* elementary step HCOOH* + O* → HCOO* + OH* on Mo(111): RPBE//rev-vdW-DF2 (remark: the top lies below the separated reactants or products) Ea relative to separately adsorbed reactants -0.12 eV
* reaction Ru(Me-amd)* + O* → Ru* + CH3NC(CH3)(O)NCH3* on Ru(10-15), Me-amd: N,N'-dimethylacetamidinate: RPBE//rev-vdW-DF2 (remark: the saddle has no imaginary mode on a rigid slab; the saddle is only one stage's, and another may be higher; the barrier may be too low, as DFT didn't follow the whole path; DFT didn't follow the whole path) Ea relative to separately adsorbed reactants 2.70 eV